Q: What does PBE give for tetragonal BaTiAu4Al4 [P4mm, tetragonal]?
A: The formation energy is -0.4 eV/atom.

Q: What does PBE give for trigonal PbSiGe2 [P3m1, trigonal]?
A: The formation energy is 0.2 eV/atom.

Q: What does PBE give for orthorhombic LuTaO4 (lutetium tantalate) [Pmn2_1, orthorhombic]?
A: The formation energy is -3.2 eV/atom.

Task: estimate the PBE result for SnGeHfSiO8 [Imm2] (remark: doubtful: it includes the strain energy of another functional's geometry).
Answer: formation energy -2.2 eV/atom

Q: What does optB86b-vdW give for Cu2GaAlO4 [P-3m1] (remark: doubtful: it includes the strain energy of another functional's geometry)?
A: The formation energy is -1.9 eV/atom.

Q: What does PBE give for tetragonal GaCu2 [I4/mmm, tetragonal]?
A: The formation energy is -0.1 eV/atom.

Task: estimate the PET-OMat-S (machine-learned potential) result for ZrCuPb [P63/mmc].
Answer: formation energy -0.1 eV/atom

Task: estimate the PBEsol result for tetragonal BaSr2Zr3O9 [P4/mmm, tetragonal].
Answer: formation energy -3.4 eV/atom

Task: estimate the RPBE+D3 result for InBAsBi [R3m] (remark: doubtful: it includes the strain energy of another functional's geometry).
Answer: formation energy 0.3 eV/atom

Q: What does PBEsol give for rhombohedral Zn5S4Se [R3m, rhombohedral]?
A: The formation energy is -0.8 eV/atom.

Q: What does optB88-vdW give for trigonal W3TiS5Se3 [P3m1, trigonal] (remark: doubtful: it includes the strain energy of another functional's geometry)?
A: The formation energy is -0.9 eV/atom.

Q: What does PBEsol give for monoclinic Sn2GeSi5 [Cm, monoclinic] (remark: doubtful: it includes the strain energy of another functional's geometry)?
A: The formation energy is 0.1 eV/atom.